DFT results

With an optimally tuned hybrid (PBE-based, with a spin-orbit correction), we obtain for SrZn2O3 in Pmn21 a theoretical band gap indirectness (E_dir − Eg) from the optimally tuned hybrid of 0.00 eV.
Calculations on Li2BaGeTe4 in I-42m, tetragonal with r2SCAN yield a κL along the highest-κ direction at 300 K (r2SCAN, BTE) of 1.81 W m⁻¹ K⁻¹.